formula  symmetry  theory  result
SrBiBO4  C2/m  HSE06+BSE  binding energy of the lowest direct exciton 0.575 eV; energy of the lowest bright exciton 3.769 eV; refractive index at 589 nm with excitons 2.252
As4O7  P-1  DFT-PBEsol  elastic Debye temperature 370.5 K